{"compound": "amorphous InGaZnO4", "system": "O atom (neighbours Ga at 1.94 Å (which has 5 O), In at 2.08 Å (6 O), Zn at 2.12 Å (5 O), In at 2.39 Å (6 O); 2.18 Å from the defect) at an O vacancy (charge +2; the missing O was bonded to 1 In and 3 Zn; nearest metals Zn at 2.0 Å, Zn at 2.1 Å, In at 2.3 Å, Zn at 2.6 Å and In at 3.2 Å)", "method": "LAK ΔSCF on r2SCAN geometries", "remark": "not checked against measurements; a learned potential made the glass; without the cell's charged background, about 0.2 eV higher per unit of positive charge", "O 1s chemical shift in binding energy, referenced to the average of all O sites in the defect-free film [eV]": 0.14}